Simulation summary

compound, space group, case, functional, DOS near EF (about ±0.4 eV) [states/eV per atom]
YIn3N4, Pmmm, -, SCAN, 0.012
molybdenum mononitride (MoN), P63/mmc, "Bi_{Mo} defect (site 1 of 2), 1 of 16 replaced", PW91, 0.416